Simulation summary

## NbWIrPt [Pmmm]
r2SCAN meta-GGA results
Pt 5d electron count per atom (filled states): 8.7
Pt 5d-band center vs. EF (occupied states): -4.47 eV

## C₁₂H₈CuN₂O₄ [Cc]
r2SCAN+rVV10 results
N 2p electron count per atom (filled states): 3.6
occupied N 2p band center relative to the valence band maximum: -5.31 eV
H 1s electron count per atom (filled states): 0.7
occupied H 1s band center relative to the valence band maximum: -6.39 eV
Cu 3d electron count per atom (filled states): 9.3
occupied Cu 3d band center relative to the valence band maximum: -2.00 eV

## ZnFeP₂O₇ [P1̄]
r2SCAN+U results
Zn 3d electron count per atom (filled states): 10
occupied Zn 3d band center relative to the valence band maximum: -5.48 eV
Fe 3d electron count per atom (filled states): 6.2
occupied Fe 3d band center relative to the valence band maximum: -3.15 eV
P 3p electron count per atom (filled states): 1.1
occupied P 3p band center relative to the valence band maximum: -6.97 eV

## Sr₈Bi₅As [I4̄]
r2SCAN+rVV10 results
As 4p electron count per atom (filled states): 4.9
As 4p-band center vs. EF (occupied states): -1.07 eV

## C₁₂H₁₂N₂O₈U [P1̄]
r2SCAN+rVV10 results
N 2p electron count per atom (filled states): 3.6
occupied N 2p band center relative to the valence band maximum: -3.26 eV
H 1s electron count per atom (filled states): 0.6
occupied H 1s band center relative to the valence band maximum: -5.41 eV
U 6d electron count per atom (filled states): 1.7
occupied U 6d band center relative to the valence band maximum: -3.24 eV

## Cd₂GeP₄ [Pnma]
r2SCAN meta-GGA results
Cd 4d electron count per atom (filled states): 10
occupied Cd 4d band center relative to the valence band maximum: -8.95 eV
Ge 4s electron count per atom (filled states): 1.3
occupied Ge 4s band center relative to the valence band maximum: -9.99 eV
Ge 4p electron count per atom (filled states): 2.4
P 3p electron count per atom (filled states): 3.9

## CaZrZn17 [R3m]
r2SCAN meta-GGA results
Zr 4d electron count per atom (filled states): 3.9
Zr 4d-band center vs. EF (occupied states): -1.84 eV
Zn 3d electron count per atom (filled states): 10
Zn 3d-band center vs. EF (occupied states): -7.86 eV

## K₂TeO₃ [P3̄]
r2SCAN meta-GGA results
O 2p electron count per atom (filled states): 5.1
occupied O 2p band center relative to the valence band maximum: -1.66 eV

## EuPdCd [Pnma]
r2SCAN meta-GGA results
Cd 4d electron count per atom (filled states): 9.9
Cd 4d-band center vs. EF (occupied states): -9.06 eV

## CsBCl3 [Pnnm]
r2SCAN+rVV10 results
Cs 5p electron count per atom (filled states): 6.0
occupied Cs 5p band center relative to the valence band maximum: -6.70 eV
B 2p electron count per atom (filled states): 2.2
Cl 3p electron count per atom (filled states): 5.4
occupied Cl 3p band center relative to the valence band maximum: -2.42 eV

## Hf₆Ge₂B [P6̄2m]
r2SCAN meta-GGA results
Hf 5d electron count per atom (filled states): 3.0
Hf 5d-band center vs. EF (occupied states): -1.74 eV
Ge 4s electron count per atom (filled states): 1.3
Ge 4s-band center vs. EF (occupied states): -9.01 eV
Ge 4p electron count per atom (filled states): 3.1
Ge 4p-band center vs. EF (occupied states): -2.90 eV

## MoO₂Te [P1̄]
r2SCAN+U results
Te 5p electron count per atom (filled states): 3.3
Te 5p-band center vs. EF (occupied states): -3.52 eV